Simulation summary

Crystal	Space group	System	Theory	Remark	Vertical photoionization energy for electron emission from charge state 0 [eV]
ZrHfO4	No. 7	H–vacancy defect pair (H_i–V_O), at an O site coordinated by 1 Hf and 2 Zr (mean distance 2.11 Å), magnetic moment 0 μB in charge state +1 and 1 μB in charge state 0	HSE06 hybrid DFT	one charge is never the lowest (negative U); such energies were too low in their lab check	1.56